Calculated properties

PbMg5S3Se3 in Cm was studied in r2SCAN, where its min. Se–1NN distance equals 2.535 Å and its longest center-to-vertex distance in the Se coordination polyhedron equals 2.878 Å. Within PBE, CdZnSe2 in No. 156 is found to have a Hill-averaged shear modulus G_H of 18.76 GPa, a Hill-averaged Young's modulus of 49.91 GPa, a second-order elastic constant C11 of 73.01 GPa, a second-order elastic constant C12 of 37.93 GPa and a second-order elastic constant C13 of 31.89 GPa. HgBi3 in No. 139 was studied in r2SCAN+rVV10, where its Fermi velocity averaged over the Fermi surface equals 10.78 10⁵ m/s. Within PET-OMat-S (machine-learned potential), HfNiSi2 in No. 31 (biaxially strained by +2.25% in the (001) plane) is found to have a V/N of 14.5 Å^3/atom. Within LDA, PtCu2 in No. 12 (+3% equibiaxial strain in (001), other strain components zero) is found to have a calculated electronic band gap of 0.00 eV. Sn2WSiO8 in No. 160 (under an applied pressure of 1 GPa) was studied in PBEsol, where its CBM effective mass equals 0.68 m0. TiAl in No. 187 (biaxially strained by +1.6% in the (11-20) plane) was studied in PBE, where its V/N equals 16.9 Å^3/atom. Within rev-vdW-DF2, WO2Cl2 in No. 26 (remark: doubtful) is found to have a reciprocal of the direction-averaged inverse hole effective mass of 1.768 m0.